Simulation summary

According to HSE, V_O near the a-Al2O3/a-SiO2 interface (distance to interface 2 = 0.5 Å, in a-Al2O3, Al coordination number 3) (remark: one site in one model; a metastable level; includes a wider rearrangement of the stack; not converged with the cell's size; this method missed its lab check) has a transition level above valence band of amorphous Al2O3 (+1/0) of 2.91 eV, a transition level below conduction band of amorphous Al2O3 (+1/0) of 2.52 eV, a transition level above valence band of amorphous SiO2 (+1/0) of 3.40 eV and a transition level below conduction band of amorphous SiO2 (+1/0) of 4.08 eV.